Computed values

| Compound | Symmetry | Case | Functional | Remark | Magnetic moment [μ_B/atom] |
|---|---|---|---|---|---|
| GaMnMo4Se8 | F-43m | (111) in-plane biaxial strain of -2% | BEEF-vdW | - | 0.3 |
| Ni2Co3IrRu2 | Pmmm | (001) in-plane biaxial strain of +1.5% | LDA | - | 0.6 |
| Cu2Ag3Co2 | C2/m | - | PBEsol | - | 0.5 |
| CuTmGe | P6_3mc | - | HISS | - | 0.7 |
| VCo4Ge | Pmc2_1 | - | PBEsol | doubtful: the cells may differ in a second way, such as a distortion that only some of them made, so their differences needn't come from the stated change | 0.2 |
| InPt4Fe3 | Pmmm | in the Fe3Pt4Al lattice | HSE06 | - | 1.3 |
| CrN | I4/mmm | -3% uniaxial strain along [100], other dimensions held | TASK | - | 0.0 |
| FeAl | Pm-3m | +1% uniaxial strain along [110] | PBEsol | - | 0.3 |
| V2ZrSe6 | P-31m | - | LDA | - | 0.2 |
| MnCaBaO4 | I4mm | +1.5% [001] uniaxial strain, lateral dimensions fixed | r²SCANh | - | 0.0 |
| MnMg4STe4 | I-4 | - | B3PW91 | - | 0.5 |
| Mn2IrCo2PdGa2 | P-4m2 | - | PBEsol | - | 1.1 |